## cubic K3SbTe3 (P213, cubic)
r2SCAN+rVV10 results
formation energy: -0.94 eV per atom